We ran r2SCAN on monoclinic barium chromium thorium nitride (BaCrThN₄) (P2₁/m) and found that its mean Bader basin volume (Ba) is 26.3 Å³, its mean Bader basin volume (Cr) is 7.4 Å³, its mean Bader basin volume (Th) is 18.7 Å³ and its mean Bader basin volume (N) is 16.7 Å³.

When orthorhombic Mg-Ag-In compound Mg₆Ag₅In (Immm) is calculated with r2SCAN, the states at the Fermi level per eV per atom of its element (Ag 4d) is 0.024, the states at the Fermi level per eV per atom of its element (In 5s) is 0.073 and the states at the Fermi level per eV per atom of its element (In 5p) is 0.45.

When tetragonal Mn-Pd-Au compound MnPdAu₂ (I-4m2) is calculated with r2SCAN + spin-orbit coupling, the magnetic anisotropy constant is -1.33 MJ/m³, the magnetic anisotropy energy is -0.53 meV per magnetic atom and the spin magnetisation is 0.81 T.

We ran r2SCAN on CaIr3Sn2 (P6/mmm) and found that its plasma frequency is 5.08 eV, its rms Fermi velocity is 6.43 ×10⁵ m/s, its resistivity times mean free path is 14.2 ×10⁻¹⁶ Ω m², its lowest plasma frequency is 2.69 eV, its highest plasma frequency is 7.94 eV and its resistivity times mean free path along best axis is 6.37 ×10⁻¹⁶ Ω m².

When orthorhombic titanium tin nitride (Ti₃SnN) (Cmcm) is calculated with r2SCAN, the bulk modulus is 147 GPa.

We ran r2SCAN on orthorhombic rubidium iron sulfide (RbFe₂S₃) (Cmcm) and found that its electrons per atom (filled shells, Rb 4p) is 6.0, its band centre from the valence band top (filled shells, Rb 4p) is -10.60 eV, its electrons per atom (filled shells, Fe 3d) is 6.4, its band centre from the valence band top (filled shells, Fe 3d) is -3.12 eV, its electrons per atom (filled shells, S 3p) is 4.8 and its band centre from the valence band top (filled shells, S 3p) is -2.88 eV.

When monoclinic sodium calcium neptunium oxide (Na₂Ca₂NpO₆) (C2/m) is calculated with HSE06, the computed band gap is 4.2 eV.

We ran r2SCAN + spin-orbit coupling on triclinic Rh-Pd-Pt compound Rh₂Pd₃Pt₂ (P-1) and found that its magnetic anisotropy constant is 1.94 MJ/m³, its magnetic anisotropy energy is 0.63 meV per magnetic atom, its magnetic anisotropy field is 9.7 T, its magnetic hardness parameter is 3.11, its bound on the energy product is 50 kJ/m³ and its spin magnetisation is 0.50 T.

We ran r2SCAN on monoclinic ZnVTeO₆ (C2/c) and found that its electron density of states mass is 5.7 m_e, its effective density of conduction states at 300 K is 3.4e+20 per cm³, its distance to the next conduction band of its spin is 0.00 eV, its distance to the conduction bottom of the other spin is 0.38 eV, its hole mass is 7.5 m_e and its hole density of states mass is 8.7 m_e.

When monoclinic MgIn₂Te₂Se₂ (C2) is calculated with r2SCAN+rVV10, the mean electron effective mass is 0.20 m_e.

When triclinic CsSb₂Br₇ (P-1) is calculated with r2SCAN+rVV10, the electron density of states mass is 4.0 m_e, the effective density of conduction states at 300 K is 2e+20 per cm³, the distance to the next conduction band is 0.02 eV, the hole mass is 3.8 m_e, the hole density of states mass is 5.3 m_e and the effective density of valence states at 300 K is 3e+20 per cm³.

We ran r2SCAN on orthorhombic lutetium gallium selenide (Lu₃GaSe₂) (Immm) and found that its colour CIELAB (L*) is 67, its colour CIELAB (a*) is 3, its colour CIELAB (b*) is 3 and its colour CIELAB (C*) is 4.